DFT results

At the GGA-PBEsol level, a BaMg2Si2(100) slab (space group I4/mmm, #139) (film thickness 13.8 Å) shows a surface formation energy of 0.95 J/m^2.